We ran r2SCAN on YPdSi3 in #10 and found that its maximum ρλ over the transport axes is 53.2 ×10⁻¹⁶ Ω m².
We ran r2SCAN on La12RhIr6 in #148 and found that its maximum ρλ over the transport axes is 39.9 ×10⁻¹⁶ Ω m².
When Y3Ru2Ge4 in C2/m is calculated with r2SCAN, the maximum ρλ over the transport axes is 44.0 ×10⁻¹⁶ Ω m².
We ran r2SCAN on Ca3Ir3Zn in #63 and found that its maximum ρλ over the transport axes is 28.7 ×10⁻¹⁶ Ω m².
When NbNi3P2 in Pm is calculated with r2SCAN, the maximum ρλ over the transport axes is 39.1 ×10⁻¹⁶ Ω m².
When Sc3NbAl8 in #160 is calculated with r2SCAN, the maximum ρλ over the transport axes is 45.8 ×10⁻¹⁶ Ω m².
We ran r2SCAN on Ti5Ta5Ge6 in #38 and found that its maximum ρλ over the transport axes is 40.7 ×10⁻¹⁶ Ω m².
When Pr2Co2I in #194 is calculated with r²SCAN+rVV10, the maximum ρλ over the transport axes is 55.7 ×10⁻¹⁶ Ω m² and the spin polarization of the current is 24 %.